{"formula": "MnCu2TeO6", "sg": "R3", "case": "neutral Mn-on-Cu antisite (6-fold site), 40-atom cell, from the pure elements", "xc": "PBEsol", "formation energy [eV]": -3.2}
{"formula": "monoclinic ScSbSeTe2", "sg": "C2/m", "case": "neutral tellurium antisite on the selenium site (Te(Se)) (next to 6 Sb), 30-atom simulation cell, with respect to the elemental phases", "xc": "rVV10", "remark": "doubtful: it relaxed to a cell whose proportions differ from the given one's by over 8%", "formation energy [eV]": 0.5}
{"formula": "Hf4CN3", "sg": "C2/m", "case": "neutral N vacancy (site 4 of 4), 48-atom cell, from the pure elements", "xc": "PBEsol", "formation energy [eV]": 3.2}
{"formula": "triclinic CsMnTe2", "sg": "P-1", "case": "neutral lithium interstitial defect (Li(i)), 32-atom simulation cell, with respect to the elemental phases", "xc": "N12", "remark": "doubtful: it includes the strain energy of another functional's geometry", "formation energy [eV]": -0.4}
{"formula": "tetragonal Cs2BrClF2", "sg": "I4mm", "case": "neutral vacant chlorine site (Va(Cl)), 30-atom simulation cell, with respect to the elemental phases", "xc": "r2SCAN", "formation energy [eV]": 1.3}
{"formula": "trigonal Cr3HfTi2N6", "sg": "P3m1", "case": "neutral vacant chromium site (Va(Cr)) (site 1 of 3), 48-atom simulation cell, with respect to the elemental phases", "xc": "r2SCAN", "formation energy [eV]": 1.1}
{"formula": "Ru5Pt3", "sg": "Cmm2", "case": "neutral Pt vacancy (site 2 of 2), 32-atom cell, Ru-rich", "xc": "HSE06", "remark": "doubtful: it includes the strain energy of another functional's geometry", "formation energy [eV]": 2.1}
{"formula": "rhombohedral Ag2SnGeBr6", "sg": "R3", "case": "neutral vacant germanium site (Va(Ge)), 40-atom simulation cell, with respect to the elemental phases", "xc": "BLYP", "formation energy [eV]": 2.0}
{"formula": "monoclinic Ca2ZrSnN4", "sg": "P2/m", "case": "neutral vacant calcium site (Va(Ca)) (site 1 of 2), 32-atom simulation cell, with respect to the elemental phases", "xc": "PBEsol", "formation energy [eV]": 5.9}
{"formula": "hexagonal SrNi2Al9", "sg": "P6/mmm", "case": "neutral vacant aluminum site (Va(Al)) (10-fold site), 24-atom simulation cell, with respect to the elemental phases", "xc": "PBEsol", "formation energy [eV]": 1.1}
{"formula": "tetragonal NbZn2Ga", "sg": "P4/mmm", "case": "neutral zinc antisite on the niobium site (Zn(Nb)), 32-atom simulation cell, with respect to the elemental phases", "xc": "PBEsol", "formation energy [eV]": 2.4}
{"formula": "Mg4Au2In", "sg": "R-3m", "case": "neutral Mg vacancy (10-fold site), 28-atom cell, from the pure elements", "xc": "r2SCAN", "formation energy [eV]": 0.5}
{"formula": "tetragonal PtPdSi", "sg": "P4/nmm", "case": "neutral vacant palladium site (Va(Pd)), 24-atom simulation cell, with respect to the elemental phases", "xc": "r2SCAN", "formation energy [eV]": 1.6}
{"formula": "triclinic Hf4NO", "sg": "P-1", "case": "neutral vacant hafnium site (Va(Hf)) (next to 1 N and 2 O), 36-atom simulation cell, with respect to the elemental phases", "xc": "r2SCAN", "formation energy [eV]": 3.3}
{"formula": "cubic Ti2FeIr", "sg": "Fm-3m", "case": "neutral oxygen interstitial defect (O(i)), 32-atom simulation cell, with respect to the elemental phases", "xc": "r2SCAN+rVV10", "remark": "doubtful: it includes the strain energy of another functional's geometry", "formation energy [eV]": -2.7}
{"formula": "orthorhombic Pd6Cu5Ge", "sg": "Immm", "case": "neutral palladium antisite on the copper site (Pd(Cu)) (next to 6 Cu and 8 Pd), 24-atom simulation cell, with respect to the elemental phases", "xc": "r2SCAN", "formation energy [eV]": 0.4}
{"formula": "tetragonal Si9C", "sg": "I-4", "case": "neutral fluorine interstitial defect (F(i)), 30-atom simulation cell, Si-rich chemical potentials", "xc": "PET-MAD-S 1.6 (machine-learned potential)", "formation energy [eV]": -2.3}
{"formula": "monoclinic ordered NbAs0.5P0.5", "sg": "Pc", "case": "neutral fluorine interstitial defect (F(i)), 32-atom simulation cell, with respect to the elemental phases", "xc": "HSE06", "remark": "doubtful: it includes the strain energy of another functional's geometry", "formation energy [eV]": -0.8}
{"formula": "tetragonal LaZr2Ir2", "sg": "I4/mmm", "case": "neutral lanthanum antisite on the zirconium site (La(Zr)), 25-atom simulation cell, with respect to the elemental phases", "xc": "r2SCAN", "formation energy [eV]": 1.3}
{"formula": "tetragonal Y2Ni4GeAs3", "sg": "P-4m2", "case": "neutral nickel antisite on the arsenic site (Ni(As)) (4-fold site), 30-atom simulation cell, with respect to the elemental phases", "xc": "r2SCAN", "formation energy [eV]": 0.5}
{"formula": "orthorhombic ordered Ag7Sn0.5Ge0.5", "sg": "Amm2", "case": "neutral vacant silver site (Va(Ag)) (site 5 of 7), 32-atom simulation cell, with respect to the elemental phases", "xc": "PET-MAD-S 1.6 (machine-learned potential)", "formation energy [eV]": 1.0}
{"formula": "trigonal La3IrNi2Sn3", "sg": "P31m", "case": "neutral vacant tin site (Va(Sn)), 27-atom simulation cell, with respect to the elemental phases", "xc": "vdW-DF2", "remark": "doubtful: it includes the strain energy of another functional's geometry", "formation energy [eV]": 1.3}
{"formula": "hexagonal TiPdGe", "sg": "P-6m2", "case": "neutral vacant germanium site (Va(Ge)), 36-atom simulation cell, with respect to the elemental phases", "xc": "PET-OMat-S (machine-learned potential)", "formation energy [eV]": 2.3}
{"formula": "cubic KBaHgSb", "sg": "F-43m", "case": "neutral barium antisite on the potassium site (Ba(K)), 32-atom simulation cell, with respect to the elemental phases", "xc": "HSE06", "remark": "doubtful: it includes the strain energy of another functional's geometry", "formation energy [eV]": -0.5}